When electrons in olivine-type InLiO4Si is calculated with HSE06 + SOC, the Seebeck coefficient at 600 K (doping 1e+18 per cm³) is -471 μV/K, the Seebeck coefficient at 600 K (doping 1e+19 per cm³) is -276 μV/K and the Seebeck coefficient at 600 K (doping 1e+20 per cm³) is -108 μV/K.

We ran r2SCAN + SOC on holes in half-Heusler RuSbTa (remark: The undoped crystal's own electrons and holes change the coefficient by 10 μV/K or more up to 10¹⁹ per cm³ at 900 K, and the second set's often at heavier doping and lower temperature too. Those values hang on the gap, and on giving electrons and holes the same relaxation time. HSE06 gives these bands a gap of 1.27 eV) and found that its Seebeck coefficient at 600 K (doping 1e+18 per cm³) is 694 μV/K, its Seebeck coefficient at 600 K (doping 1e+19 per cm³) is 501 μV/K, its Seebeck coefficient at 600 K (doping 1e+20 per cm³) is 308 μV/K and its Seebeck coefficient at 600 K (doping 1e+21 per cm³) is 144 μV/K.